Within r2SCAN, PtIn2 [Fm-3m] is found to have a mean Pt on-site force constant of 125 N/m and a mean In on-site force constant of 100 N/m.

Within r2SCAN, ordered PtSe$_{0.25}$S$_{0.75}$ [P$\bar{4}$m2] is found to have a mean Pt on-site force constant of 242 N/m, a mean Se on-site force constant of 266 N/m and a mean S on-site force constant of 258 N/m.

Within r2SCAN, K4CaNp3O12 [Im-3m] is found to have a mean K on-site force constant of 35 N/m, a mean Ca on-site force constant of 127 N/m, a mean Np on-site force constant of 667 N/m and a mean O on-site force constant of 146 N/m.

Within r2SCAN, Cu2HgGeTe2S2 [Fmm2] is found to have a mean Cu on-site force constant of 57 N/m, a mean Hg on-site force constant of 60 N/m, a mean Ge on-site force constant of 179 N/m, a mean Te on-site force constant of 133 N/m and a mean S on-site force constant of 112 N/m.

Within r2SCAN+rVV10, Ni(C$_{2}$H$_{8}$N$_{2}$)(C$_{2}$O$_{4}$) [C2/m] is found to have a mean N on-site force constant of 769 N/m, a mean H on-site force constant of 254 N/m, a mean Ni on-site force constant of 220 N/m, a mean C on-site force constant of 851 N/m and a mean O on-site force constant of 427 N/m.

Within r2SCAN+U, WMoF6 [R-3] is found to have a mean W on-site force constant of 446 N/m, a mean Mo on-site force constant of 426 N/m and a mean F on-site force constant of 137 N/m.

Within r2SCAN, CaZnSiO$_{4}$·H$_{2}$O [Cc] is found to have a mean Ca on-site force constant of 142 N/m, a mean Zn on-site force constant of 188 N/m, a mean H on-site force constant of 234 N/m, a mean Si on-site force constant of 730 N/m and a mean O on-site force constant of 331 N/m.

Within r2SCAN+rVV10, HgBeTe2 [I-42d] is found to have a mean Hg on-site force constant of 68 N/m, a mean Be on-site force constant of 95 N/m and a mean Te on-site force constant of 124 N/m.

Within r2SCAN+rVV10, SrPtSb [P-6m2] is found to have a mean Sr on-site force constant of 57 N/m, a mean Pt on-site force constant of 112 N/m and a mean Sb on-site force constant of 148 N/m.

Within r2SCAN, ZrSe [Pnma] is found to have a mean Zr on-site force constant of 158 N/m and a mean Se on-site force constant of 142 N/m.

rhombohedral BiI3 [R-3] was studied in r2SCAN+rVV10, where its mean Bi on-site force constant equals 90 N/m and its mean I on-site force constant equals 48 N/m.

Within r2SCAN, GaAgGeS$_{4}$ [I$\bar{4}$] is found to have a mean Ag on-site force constant of 48 N/m, a mean Ga on-site force constant of 178 N/m, a mean Ge on-site force constant of 254 N/m and a mean S on-site force constant of 149 N/m.

CaSr$_{2}$O$_{3}$ [P$\bar{3}$m1] was studied in r2SCAN, where its mean Sr on-site force constant equals 135 N/m, its mean Ca on-site force constant equals 120 N/m and its mean O on-site force constant equals 99 N/m.

TiBi$_{2}$O$_{5}$ [Cmc2$_{1}$] was studied in r2SCAN, where its mean Bi on-site force constant equals 195 N/m, its mean Ti on-site force constant equals 543 N/m and its mean O on-site force constant equals 174 N/m.

Fe$_{5}$B$_{2}$P [I4/mcm] was studied in r2SCAN, where its mean Fe on-site force constant equals 186 N/m, its mean B on-site force constant equals 195 N/m and its mean P on-site force constant equals 193 N/m.

NdCrOS2 [C2/m] was studied in r2SCAN, where its mean Nd on-site force constant equals 180 N/m, its mean Cr on-site force constant equals 198 N/m, its mean O on-site force constant equals 184 N/m and its mean S on-site force constant equals 130 N/m.

RuMgLa$_{2}$O$_{6}$ [R$\bar{3}$] was studied in r2SCAN, where its mean La on-site force constant equals 156 N/m, its mean Mg on-site force constant equals 192 N/m, its mean Ru on-site force constant equals 543 N/m and its mean O on-site force constant equals 167 N/m.

Ga$_{4}$CdAs$_{4}$Se [R3m] was studied in r2SCAN, where its mean Cd on-site force constant equals 98 N/m, its mean Ga on-site force constant equals 150 N/m, its mean As on-site force constant equals 172 N/m and its mean Se on-site force constant equals 132 N/m.

Within r2SCAN+rVV10, CaSc2Se4 [P2/m] is found to have a mean Ca on-site force constant of 82 N/m, a mean Sc on-site force constant of 120 N/m and a mean Se on-site force constant of 103 N/m.

Within r2SCAN, Cu$_{8}$BaP$_{4}$ [I4/m] is found to have a mean Ba on-site force constant of 47 N/m, a mean Cu on-site force constant of 87 N/m and a mean P on-site force constant of 147 N/m.

Within r2SCAN+rVV10, MnAg$_{2}$P$_{2}$S$_{6}$ [C2/c] is found to have a mean Ag on-site force constant of 61 N/m, a mean Mn on-site force constant of 74 N/m, a mean P on-site force constant of 356 N/m and a mean S on-site force constant of 155 N/m.

Within r2SCAN, NaGdRe4O16·4H2O [P-4n2, tetragonal] is found to have a mean Na on-site force constant of 33 N/m, a mean Gd on-site force constant of 224 N/m, a mean Re on-site force constant of 1272 N/m, a mean O on-site force constant of 365 N/m and a mean H on-site force constant of 270 N/m.

Within r2SCAN+rVV10, GaC4N2H4Cl3 [C2/c] is found to have a mean Ga on-site force constant of 220 N/m, a mean C on-site force constant of 828 N/m, a mean N on-site force constant of 658 N/m, a mean H on-site force constant of 234 N/m and a mean Cl on-site force constant of 88 N/m.

Within r2SCAN+rVV10, InMnAgTe$_{3}$ [Cm] is found to have a mean Ag on-site force constant of 52 N/m, a mean Mn on-site force constant of 91 N/m, a mean In on-site force constant of 111 N/m and a mean Te on-site force constant of 107 N/m.

FeY$_{2}$SbO$_{7}$ [Imma] was studied in r2SCAN+U, where its mean Y on-site force constant equals 194 N/m, its mean Fe on-site force constant equals 231 N/m, its mean Sb on-site force constant equals 621 N/m and its mean O on-site force constant equals 210 N/m.

NbOI$_{2}$ [C2] was studied in r2SCAN+rVV10, where its mean Nb on-site force constant equals 290 N/m, its mean O on-site force constant equals 185 N/m and its mean I on-site force constant equals 90 N/m.

Within r2SCAN+rVV10, K2Mg3Cl8 [C2/m] is found to have a mean K on-site force constant of 37 N/m, a mean Mg on-site force constant of 92 N/m and a mean Cl on-site force constant of 66 N/m.

Within r2SCAN, Sc$_{7}$BCl$_{12}$ [R3] is found to have a mean Sc on-site force constant of 142 N/m, a mean B on-site force constant of 153 N/m and a mean Cl on-site force constant of 77 N/m.

Within r2SCAN, Sr-hardystonite (ZnSr$_{2}$Si$_{2}$O$_{7}$) is found to have a mean Sr on-site force constant of 111 N/m, a mean Zn on-site force constant of 201 N/m, a mean Si on-site force constant of 748 N/m and a mean O on-site force constant of 292 N/m.

Within r2SCAN+U, Sr4CoMn2O9 [P1] is found to have a mean Sr on-site force constant of 120 N/m, a mean Co on-site force constant of 133 N/m, a mean Mn on-site force constant of 486 N/m and a mean O on-site force constant of 178 N/m.

Within r2SCAN, ZrBa$_{6}$O$_{8}$ [Fm$\bar{3}$m] is found to have a mean Ba on-site force constant of 92 N/m, a mean Zr on-site force constant of 290 N/m and a mean O on-site force constant of 92 N/m.

Within r2SCAN, Ca$_{7}$H$_{12}$Cl$_{2}$ [P$\bar{6}$] is found to have a mean Ca on-site force constant of 102 N/m, a mean H on-site force constant of 49 N/m and a mean Cl on-site force constant of 65 N/m.